Computed values

crystal, symmetry, case, functional, CBM depth below vacuum [eV]
TlBr, P6_3/mmc, "(10-10)-oriented surface, t_film = 11.6 Å", sX-LDA, 2.64
Mn2NiO8, -, "substitutional Tc impurity at the Mn site in a sheet, 1 of 6 replaced", HSE, 6.35